First-principles data

crystal	case	functional	remark	base-10 logarithm of the unimolecular rate constant from the adsorbed state in s⁻¹ at 400 °C
F-terminated amorphous HfO2 (6.7 F nm⁻²)	reaction MoO2Cl2 → MoO2Cl* + Cl* at a full inhibitor layer of (dimethylamino)trimethylsilane (bound by SiMe3(NMe2) + F* → C2H6N* + SiC3H9F; 2.5 per nm²), 1.19 nm² surface unit cell, gas-phase pressure of 10 Pa	transition-state theory on HSE06-D3(BJ)//r2SCAN+rVV10	not checked against measurements; from a constrained structure, not a true saddle; one patch of a glass that a learned potential made; the slab has a lower form; with estimated vibrations	9.7